## ZrTiV<sub>2</sub>Co<sub>4</sub>Si<sub>4</sub> (Pm)
PBE results
shortest distance from Si to its first shell of neighbours: 2.247 Å
longest distance from Si to its first shell of neighbours: 2.704 Å

## Sn2GeSi5 (Pm)
r2SCAN results
shortest distance from Si to its first shell of neighbours: 2.373 Å
longest distance from Si to its first shell of neighbours: 2.568 Å

## CSi<sub>2</sub> (C2/m)
PBE results
shortest distance from Si to its first shell of neighbours: 1.935 Å
longest distance from Si to its first shell of neighbours: 1.955 Å

## PtPdNi2Si4 (Pm)
PBE results
shortest distance from Si to its first shell of neighbours: 2.287 Å
longest distance from Si to its first shell of neighbours: 2.632 Å

## Pt<sub>2</sub>Ni<sub>2</sub>SiGe<sub>3</sub> (Pm)
PBE results
shortest distance from Si to its first shell of neighbours: 2.341 Å
longest distance from Si to its first shell of neighbours: 2.927 Å

## SiSn (Cm)
r2SCAN results
shortest distance from Si to its first shell of neighbours: 2.352 Å
longest distance from Si to its first shell of neighbours: 2.611 Å

## HgSiO3 (C2/m)
PBE results
shortest distance from Si to its first shell of neighbours: 1.725 Å
longest distance from Si to its first shell of neighbours: 1.882 Å

## ordered Ge<sub>0.25</sub>Si<sub>0.75</sub>O<sub>2</sub> (C2/m)
PBEsol results
shortest distance from Si to its first shell of neighbours: 1.764 Å
longest distance from Si to its first shell of neighbours: 1.846 Å